Computed values

We ran LAK on Bi substituting for Sn in SnS2 [I-42d] (1 in 10) and found that its net spin moment of the cell is 1 μB and its largest spin moment on one atom is 0.158 μB.

When the neutral point defect Vac_Hg (site 1 of 2) in monoclinic CdHg2Te5Zn2 [Cm, monoclinic] (pure-element reservoirs, 30-atom supercell) is calculated with PBEsol (remark: doubtful), the formation energy is 1.41 eV.

We ran PET-OMat-S (machine-learned potential) on the neutral point defect Al_Ga (site 4 of 4) in monoclinic Al2AsGa2Sb3 [Cm, monoclinic] (pure-element reservoirs, 48-atom supercell) and found that its formation energy is -0.01 eV.

We ran PET-OMat-S (machine-learned potential) on rhombohedral CoNi2Pd [R3m, rhombohedral] and found that its lowest optical phonon at the zone centre (negative if imaginary) is 77.56 cm⁻¹.

When the neutral point defect S_W in trigonal MoS8Ta2W [P3m1, trigonal] (pure-element reservoirs, 48-atom supercell) is calculated with rVV10, the formation energy is 5.59 eV.

When a (100)-oriented tetragonal FrLiMgTe2 surface [I-4m2, tetragonal] (film thickness 13.9 Å) is calculated with HSE06, the mean distance to the nearest neighbour is 2.961 Å, the distance between the film's outermost nuclei is 12.54 Å and the shortest distance between two atoms is 2.601 Å.

We ran HSE06 on the neutral point defect Bi_La in rhombohedral BiLaO3 [R-3, rhombohedral] (pure-element reservoirs, 30-atom supercell) and found that its formation energy is 6.38 eV.

When the point defect Ag_Au (next to 6 Al and 4 Au) in orthorhombic Al2Au3 [Pnma, orthorhombic] (1-in-24 replacement) is calculated with HSE06, the density of states within about 0.4 eV of the Fermi level is 0.196 states/eV per atom.

We ran vdW-DF on the neutral point defect La_Mg in tetragonal Ge2La2Mg [P4/mbm, tetragonal] (supercell of 30 atoms) and found that its density of states within about 0.4 eV of the Fermi level is 0.505 states/eV per atom.

When a (0001)-oriented rhombohedral Ge2Ni3 surface [R-3m, rhombohedral] (film thickness 12.2 Å) is calculated with TASK, the work function is 4.47 eV.

We ran WC on the point defect Sr_Ca (11-fold site) in monoclinic AuCa2Ge2 [C2/m, monoclinic] (1-in-12 replacement) (remark: doubtful: it includes the strain energy of another functional's geometry) and found that its substitution energy is 0.26 eV.

When a (0001) surface slab of Mg2Pd4Sc3 (film thickness ~9 Å, plane indexed on the ordered lattice) is calculated with r2SCAN, the work function is 2.79 eV.